We ran PBEsol on r²SCAN+rVV10 geometries on bulk ferroelectric Hf0.5Zr0.5O2 (Pca2_1) (ordered alloy, stress-free) (remark: not checked against measurements) and found that its optical permittivity normal to (001) is 5.22. We ran PBEsol on r²SCAN+rVV10 geometries on bulk tetragonal (P4mm) BaTiO3 (at -0.6% biaxial strain in its (001) plane) (remark: not checked against measurements) and found that its optical permittivity normal to (001) is 5.53.